## β-Ga2O3 (space group C2/m), Be on Ga's site next to Ca on Ga's site, charge -1, spin 1/2, on the Ga site with 4 O at a mean 1.84 Å and the Ga site with 6 O at a mean 2.00 Å, about C1 symmetry, nucleus: Ga with 6 O at 1.92 to 2.08 Å, 4.0 Å from the atom with the most spin
DFT-HSE06 results
remark: the isotropic part lacks core polarization
smallest-magnitude principal value of the ⁶⁹Ga hyperfine tensor: -9.30 MHz
intermediate-magnitude principal value of the ⁶⁹Ga hyperfine tensor: -11.1 MHz
⁶⁹Ga principal hyperfine coupling constant (largest in magnitude): -11.6 MHz

## wurtzite GaN (space group P63mc), Fe on Ga's site next to interstitial N, charge +2, spin 2, about C1 symmetry, nucleus: Ga with 4 N at 1.93 to 1.96 Å, 3.2 Å from the atom with the most spin, mean of 2 alike
DFT-HSE06 results
remark: may be spin-contaminated; the isotropic part lacks core polarization
smallest-magnitude principal value of the ⁶⁹Ga hyperfine tensor: 6.30 MHz
intermediate-magnitude principal value of the ⁶⁹Ga hyperfine tensor: 7.04 MHz
⁶⁹Ga principal hyperfine coupling constant (largest in magnitude): 10.9 MHz